Task: estimate the DFT (PBEsol) result for tetragonal TaNb2C3 (I4/mmm).
Answer: density of states within about 0.4 eV of the Fermi level 0.327 states/eV per atom